Calculated properties

When C₁₆H₁₄CdO₇ (P-1, No. 2) is calculated with r2SCAN+rVV10, the conduction-band density-of-states effective mass is 7.7 m_0, the CB effective density of states at 300 K is 5.3e+20 cm^-3, the energy distance from the lowest conduction band to the next is 0.02 eV, the DOS effective mass m*_DOS (holes) is 13 m_0, the effective valence band density of states (300 K) is 1.1e+21 cm^-3 and the splitting of the top two valence bands is 0.31 eV.
When Y₂NiGe (P2₁/m, No. 11) is calculated with r2SCAN meta-GGA, the 4d orbital population per Y atom (occupied states) is 2.0, the occupied Y 4d band center relative to the Fermi level is -2.00 eV, the 3d orbital population per Ni atom (occupied states) is 8.9, the occupied Ni 3d band center relative to the Fermi level is -1.81 eV, the 4s orbital population per Ge atom (occupied states) is 1.4 and the occupied Ge 4s band center relative to the Fermi level is -8.69 eV.